tetragonal BiSn2Pt9 [P4/mmm, #123], neutral interstitial C atom (C_i), 24-atom cell by HSEsol → DOS near EF (about ±0.4 eV) 0.374 states/eV per atom